Compound & System & Method & E_surf [J/m^2] \\
\hline
A15 NiV3 & (310) surface & DFT (r2SCAN) & 2.92 \\